{"formula": "MgLaAu4Zn2", "sg": "#166", "xc": "OFR2", "remark": "doubtful: it includes the strain energy of another functional's geometry", "heat of formation [eV/atom]": -0.53}
{"formula": "Ta2Nb2As7P", "sg": "#1", "xc": "DFT-r2SCAN", "heat of formation [eV/atom]": -0.60}